DFT results

crystal	symmetry	case	experiment	functional	remark	result
LaInF6	Fm-3m, no. 225	neutral La antisite on the In site, 32-atom supercell, referenced to the pure elements	-	PET-OMat-S (machine-learned potential)	-	defect formation energy -5.25 eV
NaZr2AsTe2(11-20) slab	R-3m, no. 166	d_slab = 4.0 Å	-	PET-OMat-S (machine-learned potential)	-	surface energy 0.52 J/m2
Ba2BiI	R-3m, no. 166	-	-	SevenNet-l3i5 (machine-learned potential)	doubtful: it relaxed to a cell whose proportions differ from the given one's by over 8%	lowest optical phonon at the zone centre (negative if imaginary) 47.39 cm⁻¹
ζ-niobium pentoxide	-	Rh at the Nb position, 1 in every 8 substituted	undoped Nb2O5 (phase not stated): band gap 3.48 eV	r²SCANh	-	calculated widest gap near the Fermi level 1.581 eV; calculated gap between filled and empty levels 1.581 eV; net spin moment of the cell 2 μB; largest spin moment on one atom 0.783 μB
MgTl2SiTe4	I-42m, no. 121	-	-	WC	doubtful: it includes the strain energy of another functional's geometry	energy of formation -0.34 eV/atom
MgAgCu2	I-4m2	-	-	DFT-PBEsol	-	density of states within about 0.2 eV of the Fermi level 0.300 states/eV per atom; mean Fermi velocity 11.21 10⁵ m/s; shear modulus (Hill average) 30.99 GPa; Young's modulus (Hill average) 84.80 GPa; elastic constant C11 120.0 GPa; elastic constant C12 106.7 GPa
Sr2Zn3(110) slab	Cmce, no. 64	d_slab = 5.0 Å	-	DFT (LDA)	-	calculated band gap 0.00 eV
MgLaY	-	(100) film, thickness ≈ 8 Å	-	DFT-PBEsol	-	density of states within about 0.2 eV of the Fermi level 1.388 states/eV per atom
lithium	Immm, no. 71	-	-	DFT (LDA)	-	density of states within about 0.4 eV of the Fermi level 0.475 states/eV per atom
Zr4Co	Ibam, no. 72	-	-	DFT (LDA)	-	density of states within about 0.2 eV of the Fermi level 1.386 states/eV per atom
HgZnSTe	I212121, no. 24	neutral Zn vacancy, 32-atom supercell	-	DFT-r2SCAN	-	calculated widest gap near the Fermi level 0.901 eV; calculated gap between filled and empty levels 0.901 eV
NbPtS2Se2	Pm	sheet, 3 layers	-	TASK	-	density of states within about 0.2 eV of the Fermi level 0.512 states/eV per atom
LaAl	Cmcm, no. 63	-	-	DFT-HSE06	-	density of states within about 0.4 eV of the Fermi level 0.487 states/eV per atom
V2CuAl	P4/mmm, no. 123	neutral Cu antisite on the vanadium site, 32-atom supercell	-	DFT-HSE06	-	density of states within about 0.4 eV of the Fermi level 0.542 states/eV per atom
Ba3Nb2TiO9	P-3m1, no. 164	-	-	SevenNet-l3i5 (machine-learned potential)	-	bulk modulus 154 GPa
Ti5Co6Ni(001) slab	Immm, no. 71	d_slab = 17.8 Å	-	PET-OMat-S (machine-learned potential)	-	surface energy 2.08 J/m2
TaNi4Ga(100) slab	C2/m, no. 12	d_slab = 4.2 Å	-	DFT-HSE06	doubtful: the k-mesh, or the interpolation on it, may be too coarse	work function 4.46 eV
SrIr2B2	Fddd, no. 70	Ga at the B position, 1 in every 12 substituted	-	DFT-r2SCAN	-	density of states within about 0.4 eV of the Fermi level 0.185 states/eV per atom
ScBiO3	P21/c	(010) surface, 11.1 Å film	-	DFT-HSE06	-	surface energy 0.93 J/m2
Sc2ZnGa	-	(110) film, around 9 angstroms thick, outermost gallium swapped out for aluminum	-	WC	-	work function 3.84 eV
tribarium silicate	I4/mcm, no. 140	Mo at the Si position, 1 in every 4 substituted	-	evGW@r²SCAN	-	calculated gap between filled and empty levels 2.339 eV
silicon telluride	P-31m, no. 162	sheet, 3L	-	rVV10	-	work function 4.88 eV
NbWSi2C4(11-20) slab	P3m1, no. 156	d_slab = 6.3 Å	-	DFT-r2SCAN	-	work function 4.25 eV
InAl2As2Sb(100) slab	I-4m2, no. 119	d_slab = 6.3 Å	-	DFT (LDA)	-	ionization energy 5.03 eV